Calculated properties

compound, space group, system, theory, remark, result, experimental value
(001) wolframite TaInO4 surface, -, 5.2 Å film, optB88-vdW, -, electron affinity χ 4.23 eV, -
Sr2Ca2AsPBr2, I4/mmm, -, HSE06 hybrid DFT, -, calculated energy gap 0.43 eV, -
Pb2SSe, Pmmn, -, GGA-PBE, -, V/N 28.5 Å³ per atom, -
InSb3Se2Te4, Pm, -, PBE+D3(BJ), -, mean interlayer spacing ⟨d⟩ 9.652 Å, -
rutile MoO2, -, "neutral V_O center, 24-atom cell", DFT-LDA, -, electronic density of states near the Fermi level (within about 0.4 eV) 0.669 states/eV per atom; spin polarization P close to the Fermi level 3.01 %; total spin moment ms of the cell 4.782 Bohr magnetons; maximum spin magnetic moment on a single atom 1.131 Bohr magnetons, -
sodium silver chloride (NaAgCl2), P4/mmm, -, PET-OMAD-S (machine-learned potential), -, modulus of rigidity (Hill average) 13.55 GPa; polycrystalline Young's modulus (Hill) 36.70 GPa; stiffness matrix element C11 58.77 GPa; stiffness matrix element C12 38.08 GPa; stiffness matrix element C13 27.96 GPa; stiffness matrix element C33 72.52 GPa, -
(010) alpha-TiO surface, -, 8.3 Å film, GGA-PBEsol, -, surface energy σ 1.35 J/m2, -
(110) rock-salt NaH surface, -, 6.8 Å film, GGA-PBE, -, electron affinity χ 1.37 eV, -
L12 MnNi3, Pm-3m, "(111) surface, 4.0 Å film", GGA-PBEsol, -, net spin moment 1.41 μ_B/atom, -
4H-Ge, P63/mmc, "(0001) surface, 13.3 Å film, hydrogen-capped", HSEsol, -, calculated smallest valence-to-conduction band gap at the same k-point 0.709 eV, -
(110) intermetallic TiRuNiGa surface, P4mm, 8.7 Å film, PW91, doubtful: it includes the strain energy of another functional's geometry, surface energy σ 1.58 J/m2, -
Pt2Al3, P-3m1, "(10-10) surface, 7.3 Å film", GGA-PBEsol, doubtful: it includes the strain energy of another functional's geometry, surface energy σ 2.07 J/m2, -
SnCdTe2, R-3m, "(11-20) surface, 4.4 Å film", WC, doubtful: it includes the strain energy of another functional's geometry, surface energy σ 0.28 J/m2, -
Ga2AlInAs2Sb2, Pm, -, PET-OMAD-S (machine-learned potential), -, modulus of rigidity (Hill average) 27.08 GPa; polycrystalline Young's modulus (Hill) 69.54 GPa; maximum phonon frequency at Γ (simulation cell) 327.3 cm⁻¹; mixing energy relative to InGa3As2Sb2 and InAl3As2Sb2 in the Pm structure 1.706 meV per atom, -
cubic AlSb, -, -, r2SCAN meta-GGA, -, calculated energy gap 1.51 eV, band gap 1.6 eV (300 K)
VTaO4, Cmmm, -, GGA-PBE, -, V/N 11.3 Å³ per atom, -